{"compound": "PtAl2", "space_group": "Fm-3m", "system": "fluorite-type structure, at 2 GPa hydrostatic tension, shear on (001) along [110] with other stresses relaxed, stress and strain relative to the dilated state", "method": "r²SCAN", "strain enthalpy at 1.4% shear strain [meV atom⁻¹]": 0.5, "strain enthalpy at 3.5% shear strain [meV atom⁻¹]": 3.3, "strain enthalpy at 7% shear strain [meV atom⁻¹]": 12.8, "strain enthalpy at 10.5% shear strain [meV atom⁻¹]": 29.1}